DFT results

formula & symmetry & case & theory & result & experiment \\
\hline
rhombohedral YAlCO & R3̄m & - & r2SCAN & calculated E_P at the smallest direct gap 0.00 eV & - \\
orthorhombic BaGe₂O₅ & Pbam & - & r2SCAN & calculated E_P at the smallest direct gap 0.00 eV & - \\
orthorhombic Sr₂Al₂O₅ & Pbca & gap: HSE06, wavelength: 589, thickness: 500 & r2SCAN & calculated E_P at the smallest direct gap 0.15 eV & - \\
monoclinic FeTiO₃ & Cc & - & r2SCAN+U & calculated E_P at the smallest direct gap 0.05 eV; calculated optical absorption edge minus bandgap 0.07 eV; birefringence (λ = 589 nm) 0.179; real part of the complex refractive index at 589 nm 2.58 & FeTiO3 (ilmenite, R-3): refractive index 2.7 (at 589 nm, in the basal plane) \\
tetragonal Tl₂CdGeTe₄ & I4̄2m & - & r2SCAN & calculated E_P at the smallest direct gap 0.00 eV & - \\
orthorhombic RbSb & P2₁2₁2₁ & - & r2SCAN & calculated E_P at the smallest direct gap 0.76 eV & - \\
tetragonal ordered AgIn₀.₅Ga₀.₅S₂ & I4̄ & gap: HSE06, wavelength: 248, thickness: 500 & r2SCAN & calculated E_P at the smallest direct gap 1.87 eV & - \\
Ge2TeSe2 & Cc & gap: HSE06, wavelength: 589, thickness: 500 & r2SCAN+rVV10 & calculated E_P at the smallest direct gap 0.08 eV & - \\
trigonal SrBi₂O₆ & P3̄1m & - & r2SCAN & calculated E_P at the smallest direct gap 0.32 eV & - \\
rhombohedral CaHf(BO₃)₂ & R3̄ & gap: HSE06, wavelength: 589, thickness: 500 & r2SCAN & calculated E_P at the smallest direct gap 0.24 eV & - \\
triclinic Cu₁₁V₆O₂₆ & P1̄ & gap: HSE06, wavelength: 589, thickness: 500 & r2SCAN+U & calculated E_P at the smallest direct gap 0.01 eV & - \\
orthorhombic ZrSnO₄ & Cmmm & gap: own, wavelength: 589, thickness: 500 & r2SCAN & calculated E_P at the smallest direct gap 0.00 eV & - \\
cubic ordered Ge₀.₁₂₅Si₀.₈₇₅ & P4̄3m & - & r2SCAN & calculated E_P at the smallest direct gap 0.11 eV & - \\
monoclinic Ca₃Al₂P₄ & C2/c & - & r2SCAN & calculated E_P at the smallest direct gap 0.00 eV; calculated optical absorption edge minus bandgap 0.75 eV & - \\
tetragonal Y₂Hf₂O₅Se₂ & I4/mmm & - & r2SCAN & calculated E_P at the smallest direct gap 0.98 eV & - \\
monoclinic HfVO₄ & P2/c & - & r2SCAN+U & calculated E_P at the smallest direct gap 0.00 eV; calculated optical absorption edge minus bandgap 1.02 eV; birefringence (λ = 589 nm) 0.264; real part of the complex refractive index at 589 nm 2.61 & - \\
Cd3Ga2Ge3O12 & Ia-3d & - & r2SCAN & calculated E_P at the smallest direct gap 0.00 eV & - \\
Ag2CdSiTe4 & I-4 & - & r2SCAN & calculated E_P at the smallest direct gap 2.85 eV & - \\
Mg3ZnTe4 & I-42m & - & r2SCAN+rVV10 & calculated E_P at the smallest direct gap 11.84 eV & - \\
orthorhombic ZnGa₂GeN₄ & Pmn2₁ & - & r2SCAN & calculated E_P at the smallest direct gap 6.67 eV & - \\
BiMg2O2(AsO4) & Cmcm & - & r2SCAN & calculated E_P at the smallest direct gap 0.17 eV & - \\
stoiberite (Cu₅V₂O₁₀) & - & - & r2SCAN+U & calculated E_P at the smallest direct gap 0.02 eV; calculated optical absorption edge minus bandgap 0.28 eV; birefringence (λ = 589 nm) 0.422; real part of the complex refractive index at 589 nm 2.49 & - \\
Sr3GeO & Pnma & - & r2SCAN & calculated E_P at the smallest direct gap 2.45 eV & - \\
rhombohedral MgNi₄O₈ & R3̄m & gap: HSE06, wavelength: 589, thickness: 200 & r2SCAN+U & calculated E_P at the smallest direct gap 0.00 eV & - \\
LiMo2O4 & Imma & - & r2SCAN+U & calculated E_P at the smallest direct gap 0.04 eV; calculated optical absorption edge minus bandgap 0.08 eV; birefringence (λ = 589 nm) 0.588; real part of the complex refractive index at 589 nm 2.21 & - \\
orthorhombic Gd₂TiO₅ & - & - & r2SCAN & calculated E_P at the smallest direct gap 0.37 eV & - \\
monoclinic Cu₂ZnGeTe₂S₂ & C2 & - & r2SCAN+rVV10 & calculated E_P at the smallest direct gap 2.25 eV & - \\
double perovskite NiMnIn₂O₆ & - & - & r2SCAN+rVV10 & calculated E_P at the smallest direct gap 0.02 eV & - \\
monoclinic Bi₃AsSe₃ & P2₁/m & - & r2SCAN & calculated E_P at the smallest direct gap 1.70 eV & - \\
orthorhombic YAlGeO₅ & Pbam & - & r2SCAN & calculated E_P at the smallest direct gap 1.51 eV & - \\
cubic ZnMnFe₄O₈ & F4̄3m & - & r2SCAN+U & calculated E_P at the smallest direct gap 0.04 eV; calculated optical absorption edge minus bandgap 0.47 eV; birefringence (λ = 589 nm) 0.000; real part of the complex refractive index at 589 nm 2.79 & - \\
stannite Cu₂ZnGeS₄ & I4̄2m & - & r2SCAN & calculated E_P at the smallest direct gap 1.91 eV & - \\